DFT results

3C-SiC (F-43m), Cu on Si's site, 3C polytype, charge -1, spin 1, about C3v symmetry, nucleus: C with 4 Si at 1.87 to 1.90 Å, 4.8 Å from the atom with the most spin, mean of 3 alike by hybrid DFT (HSE06) => isotropic HFCC for ¹³C 2.71 MHz, b(¹³C) (where A∥ = a + 2b) 0.99 MHz, site spin magnetisation (Voronoi-cell integration) 0.016 electrons, s-projected spin magnetization within the atom's PAW sphere 0.001 electrons, p-orbital spin population in the atom's PAW sphere 0.009 electrons
cubic carbon (C) (Fd-3m), aluminum–boron complex (Al_C–B_C), charge -1, spin 1/2, about C3v symmetry, nucleus: C with 4 C at 1.52 to 1.54 Å, 3.68 Å from the atom with the most spin, mean of 3 alike by hybrid DFT (HSE06) => isotropic HFCC for ¹³C 13.6 MHz, b(¹³C) (where A∥ = a + 2b) 1.79 MHz, site spin magnetisation (Voronoi-cell integration) 0.013 electrons, s-projected spin magnetization within the atom's PAW sphere 0.002 electrons, p-orbital spin population in the atom's PAW sphere 0.007 electrons